[HSE06 on r²SCAN geometries] amorphous form of InGaZnO4, O atom (bonded to 2 Ga and 1 Zn; 2.32 Å from the defect) at interstitial H (charge +1; as a hydroxyl; nearest metals Ga at 2.4 Å, Ga at 2.5 Å, Zn at 2.7 Å, Ga at 3.0 Å and Ga at 3.1 Å) (remark: such values missed their lab check; a learned potential made the glass): quadrupole coupling C_Q of ¹⁷O = 5.84 MHz